First-principles data

LaZn2Sb2 in Cmcm
functional: r²SCAN
lightness in the CIE L*a*b* color space: 80
CIE a*: 1
CIE 1976 b* coordinate: 0.00
C*: 1